Simulation summary

Task: estimate the r²SCAN0 result for TiGeSi2N4O2 (P1) (remark: doubtful: it includes the strain energy of another functional's geometry).
Answer: energy relative to the composition-weighted average of GeSiN2O and TiSiN2O in their Cc forms 10.15 meV/atom